Simulation summary

- (11$\bar{2}$0)-oriented VTi$_2$WC$_4$ surface in R3m, 6.0 Å thick layer: HSE06 work function 4.05 eV
- (100)-oriented Pd$_2$SrSb surface in Pnma, 7.8 Å thick layer: r²SCAN work function 4.24 eV
- RuNi4Al5 in C2/m, (100) surface, 11.8 Å film: TM work function 4.38 eV
- (110)-oriented Au$_4$Si surface in I$\bar{4}$2m, 15.9 Å thick layer: PBEsol work function 4.54 eV
- SnIn$_2$Rh$_2$, (10$\bar{1}$0)-oriented slab, ~8 Å thick, indexed on the ordered crystal's axes: HSE06 work function 4.48 eV
- (100)-oriented CrB-type GaLa surface, 4.5 Å thick layer: r²SCAN work function 2.67 eV
- (11$\bar{2}$0)-oriented TiLiTe$_2$ surface in P$\bar{3}$m1, 9.7 Å thick layer: LDA (remark: doubtful) work function 4.61 eV
- (11$\bar{2}$0)-oriented BiLa$_2$Te surface in R$\bar{3}$m, 4.6 Å thick layer: r2SCAN+D4 work function 2.92 eV